Calculated properties

Calculations on gaseous SnH(OMe)⁺ (doublet, cation of: hydrido(methoxo)tin) with ωB97X-D3(BJ) yield a zero-point energy E_ZP of 1.266 eV, a min. harmonic vib. freq. of 51 cm^-1 and an ω_max (harmonic) of 3181 cm^-1. With HSE06, we obtain for a V_Hf center in hafnon (hafnium orthosilicate) (charge +1, spin 1/2, about C1 symmetry, nucleus: O with 1 Si at 1.70 Å and 1 Hf at 2.34 Å, with the most spin) (remark: the state is in doubt) a smallest-magnitude principal value of the ¹⁷O hyperfine tensor of 86.0 MHz, a principal component of A(¹⁷O) with the second-largest magnitude of 89.4 MHz, a ¹⁷O A-tensor eigenvalue of largest magnitude of -303 MHz and an A_iso^core(¹⁷O) of 110 MHz.